r2SCAN+D3(BJ) run on NaGaS2 (space group P-6m2), on the lattice of InGaS2 finished: average nearest-neighbor distance = 2.451 Å, mean bond length between the Na site and its 4 nearest neighbours = 2.727 Å
PBEsol run on trigonal YCd2Si2 (space group P-3m1), fixed YAl2Si2 cell finished: average nearest-neighbor distance = 2.605 Å, mean bond length between the Cd site and its 4 nearest neighbours = 2.588 Å
PBEsol run on monoclinic Pt5Pd3Si8 (space group Pm), under uniaxial strain of +2% in the [001] direction, other dimensions fixed finished: average nearest-neighbor distance = 2.431 Å, shortest Pt–X distance (X in the first shell) = 2.420 Å, maximum distance from Pt to its first-shell neighbors = 2.957 Å
PBEsol run on rhombohedral AlB4N5 (space group R3m), (10-10) biaxial strain, ε_∥ = +2%, ε_⊥ = 0 finished: average nearest-neighbor distance = 1.592 Å, shortest N–X distance (X in the first shell) = 1.550 Å, maximum distance from N to its first-shell neighbors = 1.655 Å